Calculated properties

- CuAl2-type iron digermanide: PBEsol surface energy weighted by Wulff facet area fractions 1.38 J/m^2, particle flatness (Wulff model) 1.11, crystal elongation from the Wulff construction 1, Wadell sphericity of the Wulff polyhedron 0.94, E_form (5 nm NP) -0.004 eV atom⁻¹